Simulation summary

- LaNiCuGa (R3m): HSE03 (remark: without LO-TO splitting) highest phonon wavenumber at q = 0 (without LO–TO splitting) 217 1/cm
- rhombohedral Pb3 S5 Sn2 (R-3m): DFT (PBEsol) (remark: without LO-TO splitting) highest phonon wavenumber at q = 0 (without LO–TO splitting) 235 1/cm
- monoclinic rubidium hydrogen selenide (RbHSe) (P21/m): PET-OMAD-S (machine-learned potential) (remark: without LO-TO splitting) highest phonon wavenumber at q = 0 (without LO–TO splitting) 2277 1/cm
- hexagonal Hf2 N4 V1 Zr1 (P-6m2): PET-MAD-S 1.6 (machine-learned potential) (remark: without LO-TO splitting) highest phonon wavenumber at q = 0 (without LO–TO splitting) 694 1/cm
- tetragonal Au1 Pd3 (I4/mmm), -1.5% isotropic strain within the (100) plane: DFT (PBEsol) (remark: without LO-TO splitting) highest phonon wavenumber at q = 0 (without LO–TO splitting) 218 1/cm
- rhombohedral B1 Ga5 In1 P7 (R3m), lattice parameters set to InGa5BAs7 values: PET-OMAD-S (machine-learned potential) (remark: without LO-TO splitting) highest phonon wavenumber at q = 0 (without LO–TO splitting) 646 1/cm
- trigonal C4 Mo1 Si2 Ta1 (P3m1), pressurized to 4 GPa: DFT (PBEsol) (remark: without LO-TO splitting) highest phonon wavenumber at q = 0 (without LO–TO splitting) 780 1/cm
- orthorhombic Rh2 Ta1 (Cmmm), -1.6% isotropic strain within the (001) plane: PET-OMAD-S (machine-learned potential) (remark: without LO-TO splitting) highest phonon wavenumber at q = 0 (without LO–TO splitting) 234 1/cm
- triclinic Ga1 In1 S1 Se2 Te1 Zn1 (P1): hybrid DFT (HSE06) (remark: without LO-TO splitting) highest phonon wavenumber at q = 0 (without LO–TO splitting) 326 1/cm
- monoclinic Al1 Ga1 In1 Sb4 Y1 (Pm): PET-OMAD-S (machine-learned potential) (remark: without LO-TO splitting) highest phonon wavenumber at q = 0 (without LO–TO splitting) 300 1/cm
- Mg2Zn5Te7 (R3m): PET-OMat-S (machine-learned potential) (remark: without LO-TO splitting) highest phonon wavenumber at q = 0 (without LO–TO splitting) 283 1/cm
- trigonal Fe1 Sc5 Te6 (P-31m): PET-OMat-S (machine-learned potential) (remark: without LO-TO splitting) highest phonon wavenumber at q = 0 (without LO–TO splitting) 234 1/cm
- hexagonal Au1 N1 Ti3 (P63/mmc): PET-OMat-S (machine-learned potential) (remark: without LO-TO splitting) highest phonon wavenumber at q = 0 (without LO–TO splitting) 808 1/cm
- rhombohedral Ag2 As1 Cl6 K1 (R-3): PET-MAD-S 1.6 (machine-learned potential) (remark: without LO-TO splitting) highest phonon wavenumber at q = 0 (without LO–TO splitting) 253 1/cm
- Cd3Hg2S4Te (R3m): PET-OMat-S+D3(BJ) (machine-learned potential) (remark: without LO-TO splitting) highest phonon wavenumber at q = 0 (without LO–TO splitting) 285 1/cm
- MgHgS2 (P3m1): hybrid DFT (HSE06) (remark: without LO-TO splitting) highest phonon wavenumber at q = 0 (without LO–TO splitting) 360 1/cm